PBEsol+U predicts that ordered CuI<sub>0.5</sub>Br<sub>0.5</sub> (space group P-4m2) (remark: doubtful: it includes the strain energy of another functional's geometry) has an energy of mixing from CuI and CuBr in the F-43m structure of 8.581 meV/atom.